{"formula": "Al2Si2SbP", "sg": "Pm", "case": "1 + 1 superlattice", "xc": "DFT (PBEsol)", "enthalpy of formation [eV/atom]": -0.1}
{"formula": "chalcopyrite AgAlS2", "sg": "I-42d", "xc": "HSE06 hybrid DFT", "enthalpy of formation [eV/atom]": -0.9}